compound & system & method & remark & result \\
\hline
amorphous InGaZnO4 of low density (5.24 g/cm³) & In atom (neighbours O at 2.08, 2.09, 2.12 and 2.23 Å; H at 1.84 Å; nearest metal Zn at 2.92 Å; 1.84 Å from the defect) at interstitial H (charge -1; as H on metal; nearest metals In at 1.8 Å, In at 1.9 Å, Zn at 2.8 Å, Zn at 3.0 Å and Zn at 3.3 Å) & r2SCAN ΔSCF & not checked against measurements; a learned potential made the glass; usually not the lowest form at this charge; includes a lasting rearrangement of the glass; without the cell's charged background, about 0.2 eV higher per unit of positive charge & core-level In 3d binding-energy shift (relative to its element's mean in the defect-free film) -0.56 eV \\
bixbyite In2O3 & Au substituting for In, charge +2, on the In site with 6 O at 2.18 Å, atom: In with 6 O at 2.11 to 2.29 Å, 3.4 Å from the defect & r2SCAN ΔSCF & such values missed their lab check, which had only other elements & core-level In 3d binding-energy shift (relative to the same site in the perfect crystal) 0.73 eV; core-level In 3d binding-energy shift (relative to the mean over In's sites in the perfect crystal) 0.74 eV; initial-state part of the In 3d shift (relative to the same site in the perfect crystal) 0.78 eV; final-state (screening) part of the In 3d shift (relative to the same site in the perfect crystal) -0.05 eV \\
amorphous In-Ga-Zn oxide (In:Ga:Zn = 5:1:3) & In atom (with a share of the trapped electrons; neighbours O at 2.09, 2.12 and 2.24 Å; nearest metal In at 2.98 Å; 1.62 Å from the defect) at an O vacancy (charge 0; the missing O was bonded to 2 In, 1 Ga and 1 Zn; nearest metals In at 1.6 Å, In at 2.0 Å, Zn at 2.5 Å, Ga at 2.8 Å and Zn at 3.6 Å) & LAK ΔSCF on r2SCAN geometries & not checked against measurements; a learned potential made the glass & core-level In 3d binding-energy shift (relative to its element's mean in the defect-free film) -0.61 eV \\